Simulation summary

O vacancy occupied by a single H atom in amorphous Ga-Sn-Zn-O (Ga:Sn:Zn = 1:2:4)
functional: HSE06 (relaxed in HSE06)
remark: a learned potential made the glass; not checked against measurements; the RPA puts such levels lower in energy; some of its traps are shallow in r2SCAN, and may ionise in a larger cell; at some sites another trap is over 1 eV lower
standard deviation over sites of the transition level (+1/-1): 0.23 eV
standard deviation over sites of the transition level (+1/-1, after any downhill hop at each charge): 0.27 eV

gaseous TiCl3(NC4H8), name: trichloro(pyrrolidino)titanium
functional: G0W0@ωB97X-D3(BJ)//ωB97X-D3(BJ)
remark: not checked against measurements
binding energy of occupied level 19 (counted from the highest, with levels of like energy grouped): 24.2 eV
binding energy of occupied level 20 (counted from the highest, with levels of like energy grouped): 24.5 eV
binding energy of occupied level 21 (counted from the highest, with levels of like energy grouped): 28.6 eV

bare amorphous InGaZnO4, N atom (bonded to 2 C and Ta, and to Ga of the surface) of intact adsorbed Ta(NMe2)5, coverage 0.86 per nm²
functional: HSE06 ΔSCF on r2SCAN+rVV10 geometries
remark: not checked against measurements; one small patch, and a learned potential made the glass; partly dissociated, with a bond stretched by over 18%; at best metastable, as a reacted form is lower; a bond of the surface opens
core-level N 1s binding-energy shift (relative to N bonded to 2 C and Ta in gaseous Ta(NMe2)5, a mean over 5 such atoms): 1.38 eV

a-In–Ga–Zn–O with cation ratio In:Ga:Zn = 2:1:2, O atom (bonded to 3 In and 1 Ga; 2.70 Å from the defect) at interstitial H (charge -1; as H on metal; nearest metals In at 1.8 Å, In at 2.2 Å, Ga at 2.7 Å, Zn at 2.8 Å and Ga at 2.9 Å)
functional: HSE06 on r2SCAN geometries
remark: such values missed their lab check; a learned potential made the glass; usually not the lowest form at this charge
quadrupole coupling C_Q of ¹⁷O: -2.89 MHz